hafnon (HfSiO4), (110) facet, 7.0 Å thick layer; DFT-PBEsol; electron affinity 3.77 eV
AgSn2 [I4/mmm, No. 139], (110) facet, 6.8 Å thick layer; DFT-PBE (remark: doubtful); density of states within about 0.2 eV of the Fermi level 0.734 states/eV per atom
ordered Sn0.5Ge0.5S0.25Se0.75 [Pm, No. 6]; HSE06@PBE; theoretical band gap 1.05 eV
ordered MoS1.25Te0.75 [P3m1, No. 156]; PBE+D3(BJ); theoretical gap between filled and empty levels 0.021 eV